First-principles data

At the r2SCAN meta-GGA level, Mo2TaC2 (#185) shows a total magnetic moment per atom of 0.00 μB per atom.